r²SCAN+rVV10 predicts that YScHfSe5 (C2) has a net moment of 0.00 μB per atom. r2SCAN predicts that Fe8Co2Al9Si (P4/m) has a net moment of 0.00 μB per atom. r²SCAN+U+rVV10 predicts that (H₃O)Mn(HSO₄)(O₂)(SO₄)·4H₂O (P-1, triclinic) has a net moment of 0.00 μB per atom. r²SCAN+rVV10 gives Ag₂BiGeO₅ (P-1, triclinic) a net moment of 0.00 μB per atom. r2SCAN gives YZrIrO₆ (Cc, monoclinic) a net moment of 0.00 μB per atom. r2SCAN predicts that NiSnTe (P213) has a net moment of 0.00 μB per atom. r2SCAN gives Ru₂O₃ (Pbcn, orthorhombic) a net moment of 0.00 μB per atom. HSE06 gives Al₂SeO₆ (P4₂/mnm, tetragonal) a net moment of 0.00 μB per atom. r²SCAN+U predicts that KNiO₂ (C2/m, monoclinic) (remark: the magnetic order is undecided) has a net moment of 0.25 μB per atom. r²SCAN+rVV10 gives NiAgZnBi2 (Cm) a net moment of 0.00 μB per atom. r2SCAN predicts that KMgIrH₆ (P3m1, trigonal) has a net moment of 0.00 μB per atom. r²SCAN+rVV10 predicts that MgMn₂Rh₂P₄ (P-3m1, trigonal) has a net moment of 0.00 μB per atom. r²SCAN+rVV10 predicts that GeAs₂Se₅ (P2₁, monoclinic) has a net moment of 0.00 μB per atom. r2SCAN predicts that YHfGe₂N₅ (P2₁/c, monoclinic) has a net moment of 0.00 μB per atom. r2SCAN gives BaPt₂Si₂ (I4/mmm, tetragonal) a net moment of 0.00 μB per atom. r2SCAN gives AlB2-type ThNi₂ a net moment of 0.00 μB per atom. r²SCAN+U gives Mg4NiMn3O8 (C222) (remark: the magnetic order is undecided) a net moment of 0.00 μB per atom. r²SCAN+rVV10 predicts that Ge₂Bi₅ (Imma, orthorhombic) has a net moment of 0.00 μB per atom. r²SCAN+U predicts that Mn2SiO5 (I41/a) has a net moment of 0.00 μB per atom. r2SCAN gives rock-salt VN (Fm-3m) a net moment of 0.00 μB per atom. r²SCANh gives SrZnTeO5 (C2/c) a net moment of 0.00 μB per atom. r2SCAN gives Rb8Sr6Lu6SnTe7O42 (P-1) a net moment of 0.00 μB per atom. SCAN predicts that Mn₃AlB (Pm-3m, cubic) has a net moment of 1.88 μB per atom. r²SCAN+rVV10 predicts that Sn₄As₂Se (P4/nmm, tetragonal) has a net moment of 0.00 μB per atom. PBEsol predicts that V2SnC MAX phase (P63/mmc) has a net moment of 0.00 μB per atom. r2SCAN predicts that Ti2Co3RhIn2 (Pn-3m) has a net moment of 0.00 μB per atom. r2SCAN predicts that YGePo (P-3m1) has a net moment of 0.00 μB per atom. r²SCAN+rVV10 gives CuAl2SbO6 (P3) a net moment of 0.00 μB per atom. r2SCAN predicts that BaZnSbTe4 (Pnnm) has a net moment of 0.00 μB per atom. HSE06+D3 predicts that ScSn₂SbS₆ (P2₁, monoclinic) has a net moment of 0.00 μB per atom. PBEsol predicts that Cs₅Ca₁₀Br₂Cl₂F₂₁ (C2, monoclinic) has a net moment of 0.00 μB per atom. r2SCAN predicts that BaHfAl (Cmcm, orthorhombic) has a net moment of 0.01 μB per atom.